Calculated properties

Task: estimate the r2SCAN meta-GGA result for Mo2WRu3Ni6 in C2/m.
Answer: N(E) within ~0.4 eV of EF 0.832 states/eV per atom

Q: What does DFT-LDA give for YSnSb2 in P4/mmm?
A: The N(E) within ~0.4 eV of EF is 0.495 states/eV per atom.

Q: What does r2SCAN meta-GGA give for Ru4CoNi5 in P2/m?
A: The N(E) within ~0.4 eV of EF is 1.112 states/eV per atom, the spin polarization near the Fermi level is -33.02 % and the largest local magnetic moment (spin contribution) is 2.066 μ_B.

Task: estimate the DFT (PBEsol) result for Hf4TaW3Si4 in I-42m.
Answer: N(E) within ~0.4 eV of EF 0.487 states/eV per atom

Task: estimate the DFT (PBEsol) result for Ti3NbMoAl in I4/mmm.
Answer: N(E) within ~0.4 eV of EF 1.219 states/eV per atom, G_Hill 42.45 GPa, Young's modulus (Voigt–Reuss–Hill average) 115.8 GPa, c11 222.7 GPa, c12 99.18 GPa and c13 108.4 GPa

Task: estimate the DFT-LDA result for Hf5TiS6 in P-62m (+1% biaxial strain in the (0001) plane).
Answer: N(E) within ~0.4 eV of EF 0.165 states/eV per atom, total energy per atom referenced to zero strain 2.551 meV per atom and half-trace of the in-plane stress tensor (compression negative) 2.692 GPa

Q: What does r²SCAN+SOC give for Ti2Nb2SeS in Imma?
A: The N(E) within ~0.4 eV of EF is 0.589 states/eV per atom.

Task: estimate the vdW-DF result for YZrZnCd in I4/mmm.
Answer: N(E) within ~0.4 eV of EF 0.901 states/eV per atom and energy relative to the composition-weighted average of YZrZn2 and YZrCd2 in their P4/mmm forms 25.87 meV per atom

Q: What does r2SCAN meta-GGA give for Fe2Co2NiPt3 in Fmmm?
A: The N(E) within ~0.4 eV of EF is 0.529 states/eV per atom, the spin polarization near the Fermi level is -45.33 %, the G_Hill is 95.35 GPa, the Young's modulus (Voigt–Reuss–Hill average) is 249.0 GPa, the highest zone-center phonon frequency of the computed cell is 256.5 cm⁻¹ and the largest local magnetic moment (spin contribution) is 3.299 μ_B.

Q: What does r2SCAN meta-GGA give for Sn5ZnS3Se3 in R3 (on the lattice of Cd5ZnS3Se3)?
A: The N(E) within ~0.4 eV of EF is 0.326 states/eV per atom.

Q: What does r²SCAN+D3(BJ) give for Mo3SnS7Te in P3m1 (+0.5% uniaxial strain along [1-100])?
A: The N(E) within ~0.4 eV of EF is 0.084 states/eV per atom, the total energy per atom referenced to zero strain is 0.273 meV per atom and the longitudinal stress in uniaxial tension (+) or compression (−) is 0.887 GPa.

Q: What does DFT (PBEsol) give for Cu2GeTe3 in Cm?
A: The N(E) within ~0.4 eV of EF is 0.235 states/eV per atom.

Task: estimate the PBEsol+SOC result for face-centered cubic Ti.
Answer: N(E) within ~0.4 eV of EF 1.605 states/eV per atom

Q: What does HSE06 hybrid DFT give for Y6Si3TeS2 in C2/m?
A: The N(E) within ~0.4 eV of EF is 0.183 states/eV per atom, the highest zone-center phonon frequency of the computed cell is 291.7 cm⁻¹ and the energy relative to the composition-weighted average of Y2SiTe and Y2SiS in their P4/mmm forms is 8.700 meV per atom.

Task: estimate the HSE06 hybrid DFT result for La3GdY4Bi4 in C2/m.
Answer: N(E) within ~0.4 eV of EF 0.599 states/eV per atom, spin polarization near the Fermi level 0.19 %, largest local magnetic moment (spin contribution) 7.676 μ_B and energy relative to the composition-weighted average of LaYBi and GdYBi in their I4/mmm forms 3.449 meV per atom

Task: estimate the rSCAN result for ZrWO4 in Pc.
Answer: N(E) within ~0.4 eV of EF 0.346 states/eV per atom

Q: What does r2SCAN meta-GGA give for RhCu2Sn in C2/m?
A: The N(E) within ~0.4 eV of EF is 0.436 states/eV per atom and the highest zone-center phonon frequency of the computed cell is 225.3 cm⁻¹.

Q: What does HSE06 hybrid DFT give for LaZnP in Cmcm?
A: The N(E) within ~0.4 eV of EF is 0.279 states/eV per atom.

Task: estimate the LAK result for Ta2Nb3VN6 in P-6m2.
Answer: N(E) within ~0.4 eV of EF 0.254 states/eV per atom

Q: What does N12 give for TaZr3Ti2N6 in P-3m1?
A: The N(E) within ~0.4 eV of EF is 0.390 states/eV per atom.

Task: estimate the rev-vdW-DF2 result for YZr2Pt2Rh in I4mm.
Answer: N(E) within ~0.4 eV of EF 0.803 states/eV per atom

Q: What does WC give for Ru4Al3Ge in Im-3m?
A: The N(E) within ~0.4 eV of EF is 0.632 states/eV per atom.

Q: What does DFT (PBEsol) give for Mg6IrRh2Cu3 in C2/m (at 12 GPa)?
A: The N(E) within ~0.4 eV of EF is 0.311 states/eV per atom.

Q: What does HSE06 hybrid DFT give for Ta6C5 in C2/m (+2% biaxial strain in the (001) plane, other dimensions held)?
A: The N(E) within ~0.4 eV of EF is 0.279 states/eV per atom, the total energy per atom referenced to zero strain is 19.46 meV per atom and the half-trace of the in-plane stress tensor (compression negative) is 12.48 GPa.

Task: estimate the SOGGA11 result for V3Zn6Al2Ga in C2/m (-2.25% biaxial strain in the (001) plane, other dimensions held).
Answer: N(E) within ~0.4 eV of EF 0.427 states/eV per atom, total energy per atom referenced to zero strain 13.73 meV per atom and half-trace of the in-plane stress tensor (compression negative) -6.527 GPa

Q: What does DFT-LDA give for Sn2Si3 in Imm2?
A: The N(E) within ~0.4 eV of EF is 0.109 states/eV per atom.

Q: What does DFT-LDA give for AlB2-type ZrB2 in P6/mmm?
A: The N(E) within ~0.4 eV of EF is 0.106 states/eV per atom.

Q: What does HSE12s give for BaCu2In in Pmma?
A: The N(E) within ~0.4 eV of EF is 0.499 states/eV per atom.

Q: What does DFT-LDA give for MgSn2BiAs in Cmc21?
A: The N(E) within ~0.4 eV of EF is 0.353 states/eV per atom.

Task: estimate the BEEF-vdW result for Ca2Rh3Pt2B4 in Fmmm.
Answer: N(E) within ~0.4 eV of EF 0.316 states/eV per atom

Q: What does AM05 give for YSc3Ag6 in Amm2?
A: The N(E) within ~0.4 eV of EF is 0.735 states/eV per atom.

Task: estimate the BLYP result for RuCo2NiSi8 in P4/mmm (+3% biaxial strain in the (001) plane, other dimensions held).
Answer: N(E) within ~0.4 eV of EF 0.417 states/eV per atom